Calculated properties

TaB$_2$ contact on InP(110)
functional: r2SCAN with HSE06 band edges
remark: this method failed a lab check: a barrier's change between two contacts on one III–V crystal; this method failed a lab check: a barrier's change between two nitrides or other such compounds on Si or Ge
E$_c$ − E$_F$ at the interface: 0.39 eV
E$_F$ − E$_v$ at the interface: 0.95 eV

C49-TiSi$_2$(010)/Si(001) interface with C substituted for Si, 1.69 x 10^14 cm^-2
functional: HSE06
remark: another sort of site lies lower; a lone dopant may differ; an idealized interface; the same calculation in r2SCAN failed its lab check
change in the conduction-band Schottky barrier with dopant segregation (doped − undoped): 0.05 eV

BeS(110) on a Gd$_2$Ti$_2$O$_7$(110) substrate
functional: r2SCAN+rVV10 with HSE06 band edges
remark: 4f levels left out
valence-band edge of the film above that of the substrate: 1.01 eV
conduction-band edge of the film above that of the substrate: 0.60 eV

Mg$_{0.875}$Hg$_{0.125}$S/Cd$_{0.5625}$Zn$_{0.4375}$S heterojunction on GaAs(110)
functional: HSE06 + SOC
conduction-band edge of the second layer above that of the first layer: -0.419 eV
valence-band edge of the first layer above that of the second layer: -0.500 eV
calculated E$_g$(first layer): 3.422 eV
calculated E$_g$(second layer): 2.503 eV